Within hybrid DFT (HSE06), a neutral Rh vacancy (next to 12 Rh) in FeRh4 (space group #139) (25-atom simulation cell) (remark: not the ground state) is found to have a maximum local spin moment of 3.616 Bohr magnetons.
Within DFT (PBEsol), the (11-20) surface of Hf3RhS6 (space group R-3) (9.1 Å film) is found to have a computed electronic band gap of 0.00 eV.
Li substituting for Si (site 5 of 5) in SiC (space group P3m1) (1 in 35) was studied in DFT (PBEsol), where its substitution energy E_sub equals 5.78 eV.
Within DFT (r2SCAN), Pt3In (space group C2/m) is found to have an a of 5.783 Å, a unit-cell parameter b of 5.783 Å and a c-axis length of 8.296 Å.
the (110) Hf2Pt3Pd surface (space group #99) (7.2 Å thick) was studied in hybrid DFT (HSE06), where its electron work function equals 4.37 eV.
Within DFT (PBEsol), Hg3Zn2Te5 (space group R3m) is found to have a heat of formation of -0.23 eV/atom.
Within hybrid DFT (HSE06), a (001) slab of BaSO4 (barium sulfate) (space group #62) (3.6 Å thick) is found to have an ionization potential (IP) of 7.52 eV.
Within DFT (r2SCAN), a neutral Ti antisite on the Te site in Na2TiTeO6 (space group #148) (40-atom simulation cell) (remark: doubtful) is found to have a maximum displacement of a host atom from its unrelaxed position of 0.311 Å.